DFT results

Q: What does r²SCAN+rVV10 give for SnBi2Sb2 in P3m1 (no spin)?
A: The E$_{f}$ is 0.02 eV per atom.

Q: What does r²SCAN+rVV10 give for TlNaTe$_{2}$ in No. 122?
A: The E$_{f}$ is -0.47 eV per atom.